Simulation summary

compound; space group; system; method; density of states within about 0.2 eV of the Fermi level [states/eV per atom]; spin polarisation near the Fermi level [%]; largest spin moment on one atom [μB]
SrCoNi2; R-3m, #166; (11-20)-oriented surface, 8.0 Å thin film; r²SCAN; 0.774; -54.49; 2.036